{"formula": "Ir3PtCu", "sg": "R3m, #160", "case": "pressurized to 2.5 GPa", "xc": "DFT-PBEsol", "mean atomic volume [Å³ per atom]": 13.7}